Simulation summary

Sb3AsTe3 (P21/m)
functional: r2SCAN+rVV10
net moment: 0.00 μB/atom

spinel MgCr2S4
functional: r2SCAN meta-GGA
net moment: 0.86 μB/atom

PdCr2O6 (Pnnm, orthorhombic)
functional: r2SCAN+U
net moment: 0.00 μB/atom

τ7-Fe2Al3Si3
functional: r2SCAN meta-GGA
net moment: 0.00 μB/atom

Y3GaO (Cmcm, orthorhombic)
functional: r2SCAN meta-GGA
net moment: 0.00 μB/atom

HfTiO4 (Cmmm)
functional: r2SCAN meta-GGA
net moment: 0.00 μB/atom

Y2BeO4 (Pnma, orthorhombic)
functional: HSE06 hybrid DFT
net moment: 0.00 μB/atom

Ni2NbSn (Fm-3m, cubic)
functional: r2SCAN meta-GGA
net moment: 0.00 μB/atom

RbNaO (P4/nmm)
functional: r2SCAN meta-GGA
net moment: 0.00 μB/atom

ThNi5P2 (Immm, orthorhombic)
functional: DFT (PBEsol)
net moment: 0.00 μB/atom

HgIn2Te2 (Ibam)
functional: r2SCAN meta-GGA
net moment: 0.00 μB/atom

CsFeF3 (C2/c, monoclinic)
functional: r2SCAN+U
net moment: 0.27 μB/atom
expt.: CsFeF3 (6H, P63/mmc): saturation moment per atom 0.262 μB